Simulation summary

Within DFT (r2SCAN), monoclinic CdHg<sub>4</sub>Se<sub>2</sub>Te<sub>3</sub> (C2/m, monoclinic) (under an applied pressure of 1.5 GPa) is found to have a volume of 26.0 Å³ per atom.
tetragonal CaAgTeF (P4/nmm, tetragonal) (+1% [001] uniaxial strain) was studied in DFT (PBEsol) (remark: doubtful), where its hole mass (harmonic mean over directions) equals 0.406 m_e.
Within HSE03, trigonal InGaB<sub>2</sub>N<sub>4</sub> (P3m1, trigonal) is found to have a calculated band gap of 1.70 eV.
Within DFT (r2SCAN), FeRuGa (P1) (remark: doubtful: it includes the strain energy of another functional's geometry) is found to have an energy relative to the Amm2 order of 23.89 meV/atom.
Within Stillinger-Weber (force field), trigonal Hg<sub>6</sub>STe<sub>5</sub> (P3m1, trigonal) (remark: without LO-TO splitting) is found to have a highest zone-center phonon of 310 cm⁻¹.
Within DFT (r2SCAN), trigonal Sr<sub>3</sub>ZnTaNbO<sub>9</sub> (P3m1, trigonal) is found to have a calculated smallest direct gap of 3.784 eV.
orthorhombic NbMoWReSe<sub>8</sub> (Pmm2, orthorhombic) was studied in r2SCAN+D3(BJ), where its volume equals 20.5 Å³ per atom.
Nb2Co3Cu (R-3m) was studied in hybrid DFT (HSE06), where its formation energy equals 0.40 eV per atom.
Within DFT (PBEsol), Y4CoNi3Sn2 (Cm) is found to have a volume of 19.5 Å³ per atom.
tetragonal Sc<sub>4</sub>BAs<sub>2</sub> (I4/mmm, tetragonal) was studied in DFT (r2SCAN), where its formation energy equals -0.96 eV per atom.
Within PET-OMat-S (machine-learned potential), tetragonal Ta-V-Co-Mo compound TaVCo<sub>4</sub>Mo<sub>2</sub> (P-4m2, tetragonal) is found to have a formation energy of 0.12 eV per atom.
Within DFT (r2SCAN), Co2Au2GaSb (P-6m2) is found to have a calculated band gap of 0.00 eV.